formula, space group, theory, result
monoclinic GaNaTeSe, #9, r2SCAN+rVV10, Bader volume averaged over Na sites 10.7 Å3; Bader volume averaged over Ga sites 16.0 Å3; Bader volume averaged over Te sites 48.5 Å3; Bader volume averaged over Se sites 39.6 Å3
orthorhombic AlGaCu2Y, #44, DFT-r2SCAN, Y-4d N(EF) per eV per Y atom 0.88; Cu-3d N(EF) per eV per Cu atom 0.14; Ga-4s N(EF) per eV per Ga atom 0.030; Ga-4p N(EF) per eV per Ga atom 0.50; Al-3p N(EF) per eV per Al atom 0.41